crystal	case	theory	remark	mean distance between calcium and its coordinating neighbours [Å]	minimum bond length around Ca [Å]	Ca effective coordination number	largest Ca displacement magnitude u_max from ideal positions [Å]	mean distance between barium and its coordinating neighbours [Å]	minimum bond length around Ba [Å]
B1 BaO with 2 substitutional Ca on the Ba sublattice per 16-formula-unit supercell	one quasi-random cell, stress-free, space group Fmmm	r2SCAN+rVV10	not checked against measurements; its symmetry isn't settled	2.547	2.531	6	0.06	2.736	2.670